DFT results

At the AM05 level, lanthanum copper oxyselenide in P4/nmm (under biaxial strain of -1.5% in the (110) plane, other dimensions fixed) shows a harmonic average of the effective mass of holes over crystal directions of 0.553 m_0, a strain energy per atom of 4.579 meV per atom and a mean in-plane stress σ∥ (positive = tensile) of -2.943 GPa. In experiments on LaCuOSe (P4/nmm), the hole mass is 1.6 m_e (1.7e+21 carriers per cm³, 298 K, Mg-doped, degenerate p-type, epitaxial film, free-carrier absorption).
According to DFT (LDA), cubic hafnia in Fm-3m (pressure: 6 GPa) has a harmonic average of the effective mass of holes over crystal directions of 0.710 m_0.
According to DFT (LDA), ordered BeI1.25Br0.75 in P1 (pressure: 0.5 GPa) (remark: doubtful) has a harmonic average of the effective mass of holes over crystal directions of 2.613 m_0.
According to DFT-PBEsol, ordered Ge1.5Sn1.5N4 in P-6 (remark: doubtful) has a harmonic average of the effective mass of holes over crystal directions of 1.759 m_0.
At the PBE+D3 level, ordered Sn0.25Ge0.5Si0.25O2 in Pm shows a harmonic average of the effective mass of holes over crystal directions of 1.452 m_0.
According to DFT-r2SCAN, zinc metastannate in R32 (pressure: 5 GPa) has a harmonic average of the effective mass of holes over crystal directions of 1.662 m_0.
According to DFT-PBEsol, Ge1 O7 Si1 Y2 in Cm (under uniaxial strain of -1% in the [001] direction) has a harmonic average of the effective mass of holes over crystal directions of 2.671 m_0, a strain energy per atom of 0.504 meV per atom and a stress along the uniaxial loading direction (positive for tension) of -1.079 GPa.
According to DFT-r2SCAN, MgCdGeSiO6 in R3 (-1.5% biaxial strain in the (0001) plane) (remark: doubtful) has a harmonic average of the effective mass of holes over crystal directions of 1.931 m_0.
At the DFT-PBEsol level, Al2 In1 P3 in P3m1 (-3.6% biaxial strain parallel to (0001)) shows a harmonic average of the effective mass of holes over crystal directions of 0.310 m_0, a strain energy per atom of 31.39 meV per atom and a mean in-plane stress σ∥ (positive = tensile) of -6.605 GPa.
According to DFT-PBE, an ultrathin sheet of ordered WSe1.5Te0.5 has a harmonic average of the effective mass of holes over crystal directions of 0.459 m_0.
At the SCAN level, GeSn5N8 in F-43m (remark: doubtful) shows a harmonic average of the effective mass of holes over crystal directions of 0.751 m_0.
According to revPBE, Ca4CSeI2 in C2/m has a harmonic average of the effective mass of holes over crystal directions of 2.023 m_0.
According to DFT-r2SCAN, marcasite-type osmium diantimonide (under uniaxial strain of -2% in the [100] direction) has a harmonic average of the effective mass of holes over crystal directions of 0.430 m_0, a strain energy per atom of 6.081 meV per atom and a stress along the uniaxial loading direction (positive for tension) of -4.451 GPa.
At the DFT-r2SCAN level, scandium aluminate in R-3c shows a harmonic average of the effective mass of holes over crystal directions of 0.933 m_0.
At the DFT (LDA) level, ordered In0.5Ga0.5AlO3 in R3 (-3.6% biaxial strain parallel to (0001)) shows a harmonic average of the effective mass of holes over crystal directions of 2.082 m_0, a strain energy per atom of 42.73 meV per atom and a mean in-plane stress σ∥ (positive = tensile) of -20.70 GPa.
According to PBE+D3(BJ), zirconium(IV) chloride in P2/c ([001]–[010] shear strain: +1.2%) (remark: doubtful) has a harmonic average of the effective mass of holes over crystal directions of 1.815 m_0.
At the DFT-PBE level, Ag1 O1 Rb1 in I4/mmm (under biaxial strain of -1.5% in the (001) plane, other dimensions fixed) (remark: doubtful) shows a harmonic average of the effective mass of holes over crystal directions of 3.479 m_0.
At the DFT-PBEsol level, ordered PbHf0.5Ti0.5O3 in P4/mmm shows a harmonic average of the effective mass of holes over crystal directions of 0.427 m_0.
At the WC level, ordered LiTa0.5Nb0.5O3 in C2 (remark: doubtful) shows a harmonic average of the effective mass of holes over crystal directions of 1.462 m_0.
According to DFT-PBEsol, YSc2Ga2N5 in Imm2 (on the lattice of YSc2In2N5) has a harmonic average of the effective mass of holes over crystal directions of 0.484 m_0.
According to PW91, As3 B2 Ga1 in Imm2 (+1% biaxial strain parallel to (001)) has a harmonic average of the effective mass of holes over crystal directions of 0.198 m_0.
According to DFT-PBEsol, hafnium orthosilicate in C2 (pressure: 4 GPa) has a harmonic average of the effective mass of holes over crystal directions of 2.889 m_0.
At the vdW-DF-cx level, ordered Cd0.75Zn0.25Te0.5Se0.5 in Amm2 shows a harmonic average of the effective mass of holes over crystal directions of 0.157 m_0.
At the DFT-PBE level, cubic perovskite lead metastannate in Pm-3m (pressure: 9 GPa) (remark: doubtful) shows a harmonic average of the effective mass of holes over crystal directions of 1.412 m_0.
According to DFT-PBE, ordered BaZr0.5Ti0.5O3 in P4/mmm (+2.4% strain along [110], no Poisson relaxation) has a harmonic average of the effective mass of holes over crystal directions of 1.319 m_0, a strain energy per atom of 6.668 meV per atom and a stress along the uniaxial loading direction (positive for tension) of 6.346 GPa.
According to r2SCAN+rVV10, ordered BiSbSe1.5S0.5Te in R3m has a harmonic average of the effective mass of holes over crystal directions of 0.149 m_0.
At the DFT-r2SCAN level, an ultrathin sheet of ordered ZrS1.25Se0.75 (isotropic in-plane strain of +3.2%) shows a harmonic average of the effective mass of holes over crystal directions of 0.257 m_0.
At the rev-vdW-DF2 level, As1 Ba1 Cd1 F1 in P4/nmm (under uniaxial strain of +1% in the [001] direction) shows a harmonic average of the effective mass of holes over crystal directions of 0.355 m_0, a strain energy per atom of 0.294 meV per atom and a stress along the uniaxial loading direction (positive for tension) of 0.399 GPa.
At the SCAN level, B1 In1 N2 in R3m shows a harmonic average of the effective mass of holes over crystal directions of 0.351 m_0.
According to DFT-PBE, Cu7 In1 O4 in P2/m (remark: doubtful: the gap is so narrow that the bands may be inverted) has a harmonic average of the effective mass of holes over crystal directions of 0.955 m_0.
At the DFT-PBEsol level, CdHgCa2S4 in P3m1 shows a harmonic average of the effective mass of holes over crystal directions of 0.326 m_0.
At the DFT-PBE level, Ga2Al2GeO8 in C2/m (+1.2% uniaxial strain along [001]) shows a harmonic average of the effective mass of holes over crystal directions of 3.443 m_0, a strain energy per atom of 0.988 meV per atom and a stress along the uniaxial loading direction (positive for tension) of 2.600 GPa.